Computed values

rhombohedral BaTa2O11P2 (R-3c, no. 167), temperature: 800 by Boltzmann equation in r²SCAN => mean width of the phonons, as a share of their frequency, at 800 K by the Boltzmann equation in r2SCAN 9.48 %